Calculated properties

compound & symmetry & case & functional & result \\
\hline
Cd3Se2Te & P6_3mc, no. 186 & (10-10) face, film 7.6 angstroms in thickness & r²SCAN & average nearest-neighbour interatomic distance 2.638 Å; slab thickness between the outermost nuclei 5.851 Å; minimum atomic pair distance r_min 2.539 Å \\
alpha-CuV2O6 & - & - & LDA & total magnetic moment per atom 0.1 μ_B/atom \\